Crystal & System & Method & Remark & Result \\
\hline
amorphous ternary oxide containing indium and zinc in a mole ratio of 2 to 1 & In atom (bonded to 6 O; 3.86 Å from the defect) at interstitial H (charge -1; as a hydroxyl; nearest metals Zn at 2.5 Å, Zn at 2.6 Å, In at 2.7 Å, In at 2.8 Å and In at 2.9 Å) & HSE06 on r²SCAN geometries & such values missed their lab check, which had only other elements; a learned potential made the glass; metals trap two of the electrons, and in HSE06 such forms are almost never as stable as charge +1; includes a lasting rearrangement of the glass & ¹¹⁵In quadrupolar coupling constant C_Q -204 MHz \\
amorphous ternary oxide containing indium and gallium in a mole ratio of 1 to 2 & In atom (bonded to 6 O; 3.95 Å from the defect) at interstitial H (charge +1; as a hydroxyl; nearest metals Ga at 2.4 Å, Ga at 2.5 Å, In at 3.0 Å, Ga at 3.2 Å and Ga at 3.3 Å) & HSE06 on r²SCAN geometries & such values missed their lab check, which had only other elements; a learned potential made the glass; includes a lasting rearrangement of the glass & ¹¹⁵In quadrupolar coupling constant C_Q 143 MHz \\
In$_2$O$_3$ in the amorphous phase & In atom (with a share of the trapped electrons; neighbours O at 2.07, 2.15 and 2.27 Å; nearest metal In at 2.75 Å; 3.99 Å from the defect) at interstitial H (charge -1; as a hydroxyl; nearest metals In at 2.6 Å, In at 2.7 Å, In at 2.7 Å, In at 2.9 Å and In at 2.9 Å) & LAK on r²SCAN geometries & such values missed their lab check, which had only other elements; a learned potential made the glass; metals trap two of the electrons, and in HSE06 such forms are almost never as stable as charge +1; includes a lasting rearrangement of the glass & ¹¹⁵In quadrupolar coupling constant C_Q 335 MHz; quadrupole asymmetry parameter η 0.49 \\
amorphous ternary oxide containing indium and gallium in a mole ratio of 3 to 1 & In atom (bonded to 6 O; 3.79 Å from the defect) at interstitial H (charge +1; as a hydroxyl; nearest metals In at 2.4 Å, In at 2.4 Å, In at 2.8 Å, In at 2.9 Å and In at 2.9 Å) & LAK on r²SCAN geometries & such values missed their lab check, which had only other elements; a learned potential made the glass & ¹¹⁵In quadrupolar coupling constant C_Q -337 MHz \\
amorphous ternary oxide containing indium and zinc in a mole ratio of 5 to 1 & In atom (bonded to 6 O at 2.12 to 2.34 Å) (the 2nd highest in coupling of 3 such), defect-free, quenched sample 4 & r2SCAN & such values missed their lab check, which had only other elements; a learned potential made the glass; the sign means little, as η is near 1 & ¹¹⁵In quadrupolar coupling constant C_Q -128 MHz; quadrupole asymmetry parameter η 0.99 \\
a-InGaZnO (In:Ga:Zn = 2:3:1) & In atom (with a share of the trapped electrons; neighbours O at 2.08, 2.12, 2.12 and 2.36 Å; nearest metal Zn at 2.53 Å; 2.2 Å from the defect) at an O vacancy with one H 2.9 Å away (charge -1; as H on metal; the missing O was bonded to 2 In and 2 Ga; the metals nearest to the vacant site are Zn at 0.9 Å, In at 2.2 Å, In at 2.4 Å, Ga at 2.6 Å and Zn at 3.4 Å) & LAK on r²SCAN geometries & such values missed their lab check, which had only other elements; a learned potential made the glass; metals trap two of the electrons, and in HSE06 such forms are almost never as stable as charge +1 & ¹¹⁵In quadrupolar coupling constant C_Q -278 MHz; quadrupole asymmetry parameter η 0.32 \\
a-InGaZnO (In:Ga:Zn = 3:1:1) & In atom (bonded to 6 O; 3.46 Å from the defect) at interstitial H (charge -1; as a hydroxyl; nearest metals Zn at 2.4 Å, Zn at 2.7 Å, In at 2.7 Å, In at 2.9 Å and In at 2.9 Å) & LAK on r²SCAN geometries & such values missed their lab check, which had only other elements; a learned potential made the glass; metals trap two of the electrons, and in HSE06 such forms are almost never as stable as charge +1; includes a lasting rearrangement of the glass & ¹¹⁵In quadrupolar coupling constant C_Q 179 MHz \\
amorphous InGaZnO$_4$ generated with a cooling rate of 3 K/ps & In atom (bonded to 5 O at 2.08 to 2.23 Å), defect-free, quenched sample 6 & HSE06 on r²SCAN geometries & such values missed their lab check, which had only other elements; a learned potential made the glass & ¹¹⁵In quadrupolar coupling constant C_Q -264 MHz \\
amorphous In-Ga-Zn oxide (In:Ga:Zn = 10:1:1) & In atom (bonded to 5 O at 2.11 to 2.33 Å), defect-free, quenched sample 6 & r2SCAN & such values missed their lab check, which had only other elements; a learned potential made the glass; the sign means little, as η is near 1 & ¹¹⁵In quadrupolar coupling constant C_Q 175 MHz; quadrupole asymmetry parameter η 0.93 \\
amorphous ternary oxide containing indium and gallium in a mole ratio of 2 to 1 & In atom (bonded to 6 O; to 5 O without the defect; 2.55 Å from the defect) at interstitial H (charge -1; as a hydroxyl; nearest metals In at 2.4 Å, In at 2.5 Å, In at 2.5 Å, In at 2.6 Å and Ga at 3.0 Å) & LAK on r²SCAN geometries & such values missed their lab check, which had only other elements; a learned potential made the glass; metals trap two of the electrons, and in HSE06 such forms are almost never as stable as charge +1; includes a lasting rearrangement of the glass & ¹¹⁵In quadrupolar coupling constant C_Q 113 MHz \\
amorphous ternary oxide containing indium and zinc in a mole ratio of 1 to 2 & In atom (bonded to 6 O at 2.07 to 2.47 Å), defect-free, quenched sample 3 & r2SCAN & such values missed their lab check, which had only other elements; a learned potential made the glass & ¹¹⁵In quadrupolar coupling constant C_Q 345 MHz; quadrupole asymmetry parameter η 0.54 \\
amorphous In-Ga-Zn oxide (In:Ga:Zn = 3:2:1) & In atom (bonded to 6 O; 3.45 Å from the defect) at an O vacancy (charge +2; the missing O was bonded to 1 In, 1 Ga and 2 Zn; nearest metals Ga at 2.3 Å, Zn at 2.3 Å, Zn at 2.5 Å, In at 2.6 Å and Zn at 3.1 Å) & r2SCAN & such values missed their lab check, which had only other elements; a learned potential made the glass & ¹¹⁵In quadrupolar coupling constant C_Q 168 MHz; quadrupole asymmetry parameter η 0.73 \\
amorphous In-Ga-Zn oxide (In:Ga:Zn = 2:1:1) & In atom (bonded to 6 O; to 5 O without the defect; 3.64 Å from the defect) at an O vacancy with one H 2.6 Å away (charge -1; as H on metal; the missing O was bonded to 1 In, 1 Ga and 2 Zn; the metals nearest to the vacant site are Ga at 1.6 Å, In at 1.7 Å, Zn at 2.2 Å, Zn at 2.3 Å and Zn at 3.6 Å) & r2SCAN & such values missed their lab check, which had only other elements; a learned potential made the glass; metals trap two of the electrons, and in HSE06 such forms are almost never as stable as charge +1 & ¹¹⁵In quadrupolar coupling constant C_Q 292 MHz; quadrupole asymmetry parameter η 0.67 \\
a-InGaZnO (In:Ga:Zn = 5:1:3) & In atom (bonded to 6 O at 2.15 to 2.26 Å), defect-free, quenched sample 6 & r2SCAN & such values missed their lab check, which had only other elements; a learned potential made the glass; the sign means little, as η is near 1 & ¹¹⁵In quadrupolar coupling constant C_Q -114 MHz; quadrupole asymmetry parameter η 0.93 \\
amorphous In-Ga-Zn oxide (In:Ga:Zn = 4:1:1) & In atom (bonded to 6 O; 3.98 Å from the defect) at an O vacancy (charge +2; the missing O was bonded to 4 In; nearest metals In at 2.2 Å, In at 2.5 Å, In at 2.5 Å, In at 2.6 Å and In at 3.1 Å) & LAK on r²SCAN geometries & such values missed their lab check, which had only other elements; a learned potential made the glass & ¹¹⁵In quadrupolar coupling constant C_Q -288 MHz \\
amorphous ternary oxide containing indium and zinc in a mole ratio of 1 to 3 & In atom (bonded to 6 O and 1 H; to 6 O without the defect; 2.09 Å from the defect) at an O vacancy with one H 4.1 Å away (charge -1; as H on metal; the missing O was bonded to 1 In and 3 Zn; the metals nearest to the vacant site are In at 1.4 Å, Zn at 1.8 Å, Zn at 2.1 Å, Zn at 2.7 Å and Zn at 3.3 Å) & LAK on r²SCAN geometries & such values missed their lab check, which had only other elements; a learned potential made the glass; it may ionize in a larger cell; metals trap two of the electrons, and in HSE06 such forms are almost never as stable as charge +1 & ¹¹⁵In quadrupolar coupling constant C_Q 110 MHz \\
a-InGaZnO (In:Ga:Zn = 2:1:2) & In atom (bonded to 5 O; 3.63 Å from the defect) at interstitial H (charge -1; as a hydroxyl; nearest metals In at 2.6 Å, Zn at 2.6 Å, Zn at 2.6 Å, In at 2.7 Å and In at 2.8 Å) & HSE06 on r²SCAN geometries & such values missed their lab check, which had only other elements; a learned potential made the glass; it may ionize in a larger cell; metals trap two of the electrons, and in HSE06 such forms are almost never as stable as charge +1 & ¹¹⁵In quadrupolar coupling constant C_Q 186 MHz \\
amorphous In-Ga-Zn oxide (In:Ga:Zn = 2:1:3) & In atom (bonded to 5 O; 2.88 Å from the defect) at interstitial H (charge +1; as a hydroxyl; nearest metals Zn at 2.3 Å, Ga at 2.5 Å, Ga at 2.6 Å, In at 2.6 Å and In at 2.9 Å) & LAK on r²SCAN geometries & such values missed their lab check, which had only other elements; a learned potential made the glass & ¹¹⁵In quadrupolar coupling constant C_Q 89 MHz \\
amorphous In-Ga oxide (In:Ga = 1:1) & In atom (bonded to 5 O at 2.11 to 2.22 Å), defect-free, quenched sample 6 & r2SCAN & such values missed their lab check, which had only other elements; a learned potential made the glass; the sign means little, as η is near 1 & ¹¹⁵In quadrupolar coupling constant C_Q -198 MHz; quadrupole asymmetry parameter η 0.99 \\